With rev-vdW-DF2, we obtain for cyclo[C(CH2CH3)(SiI2)CHCHCHCH]* on Ni-terminated δ-Ni2Si(100) (b < a < c setting) (remark: some starts fell apart, so it may be short-lived) a q_ads (Bader) of -0.11 e, an adsorption-induced work function shift Δφ for a surface area of 1.57 nm² per adsorbate of -0.37 eV and a harmonic ν_max of the adsorbate of 3102 cm^-1.